Calculated properties

Q: What does r2SCAN+rVV10 give for a tetragonal MnPd (001)/cubic YSb (100) stack?
A: The interface separation energy is 2.15 J m-2, the d_min (film–substrate) is 2.73 Å and the Φ(MnPd) − Φ(YSb) is 0.52 eV.

Q: What does r2SCAN+rVV10 give for a tetragonal CaMoO₄ (001)/orthorhombic GeAsSe (001) stack?
A: The interface separation energy is 0.33 J m-2, the d_min (film–substrate) is 3.09 Å and the interfacial dipole is 0.21 eV.

Task: estimate the r2SCAN+rVV10 result for the NiAl (110)/Si-ended W₅Si₃ (110) interface.
Answer: work of interfacial separation per unit area 2.92 J m-2, min(W_sep, 2γ_metal) 2.92 J m-2, contact angle 62 degrees and equilibrium interfacial distance d0 1.66 Å

Task: estimate the r2SCAN+rVV10 result for a hexagonal Zn (0001)/monoclinic Ta₆S (001) stack.
Answer: interface separation energy 3.84 J m-2, d_min (film–substrate) 2.57 Å and Φ(Zn) − Φ(Ta₆S) 0.59 eV